DFT results

Formula  System  Theory  Remark  Initial-state W 4f binding energy minus its mean value inside the electrode [eV]
amorphous Al2O3 sandwiched between W(110) electrodes with 6.2 additional O atoms/nm²  model's only W atom bonded to eight W and three O in the electrode in a stack  PBEsol on r2SCAN geometries  atoms' shifts narrowly missed their lab check; one small model of the interface; the stack has a lower, rebuilt form  0.67